Computed values

r2SCAN+U predicts that BaCu2Ge2O7 (space group Pnma) has an average Bader volume of Ba of 25.3 Å3, an average Bader volume of Cu of 12.1 Å3, an average Bader volume of Ge of 7.6 Å3 and an average Bader volume of O of 14.6 Å3. r2SCAN+rVV10 gives triclinic C34H30N2NiO12 (space group P-1) an average Bader volume of N of 12.3 Å3, an average Bader volume of H of 4.8 Å3, an average Bader volume of Ni of 8.9 Å3, an average Bader volume of C of 10.1 Å3 and an average Bader volume of O of 16.6 Å3. DFT-r2SCAN predicts that cubic AlPdFeHf (space group F-43m) has an average Bader volume of Hf of 13.1 Å3, an average Bader volume of Fe of 16.4 Å3, an average Bader volume of Pd of 21.8 Å3 and an average Bader volume of Al of 9.7 Å3. DFT-r2SCAN predicts that FrRb2Ga9 (space group I-4m2) has an average Bader volume of Fr of 36.7 Å3, an average Bader volume of Rb of 26.8 Å3 and an average Bader volume of Ga of 23.9 Å3. r2SCAN+rVV10 predicts that K3LiCe3S8 (space group R-3m) has an average Bader volume of K of 21.7 Å3, an average Bader volume of Li of 4.2 Å3, an average Bader volume of Ce of 18.5 Å3 and an average Bader volume of S of 35.0 Å3. DFT-r2SCAN predicts that LaIrIn4 (space group Cmcm) has an average Bader volume of La of 23.9 Å3, an average Bader volume of Ir of 25.0 Å3 and an average Bader volume of In of 23.6 Å3. DFT-r2SCAN predicts that cubic GaZnY2 (space group Fm-3m) has an average Bader volume of Y of 17.4 Å3, an average Bader volume of Zn of 25.7 Å3 and an average Bader volume of Ga of 29.9 Å3. DFT-r2SCAN predicts that monoclinic Rh3CaO6 (space group P2_1/m) has an average Bader volume of Ca of 10.9 Å3, an average Bader volume of Rh of 11.7 Å3 and an average Bader volume of O of 10.8 Å3. DFT-r2SCAN predicts that triclinic CsPdS2O8 (space group P-1) has an average Bader volume of Cs of 34.6 Å3, an average Bader volume of Pd of 18.4 Å3, an average Bader volume of S of 3.7 Å3 and an average Bader volume of O of 16.2 Å3. r2SCAN+rVV10 gives PbEu2S3 (space group P-3m1) an average Bader volume of Pb of 24.6 Å3, an average Bader volume of Eu of 19.8 Å3 and an average Bader volume of S of 29.8 Å3. r2SCAN+rVV10 predicts that La4ScTe5 (space group I4/mmm) has an average Bader volume of La of 24.5 Å3, an average Bader volume of Sc of 14.3 Å3 and an average Bader volume of Te of 41.8 Å3. r2SCAN+rVV10 predicts that monoclinic InCd2CuSe4 (space group Cm) has an average Bader volume of Cu of 16.0 Å3, an average Bader volume of Cd of 21.7 Å3, an average Bader volume of In of 21.6 Å3 and an average Bader volume of Se of 32.2 Å3.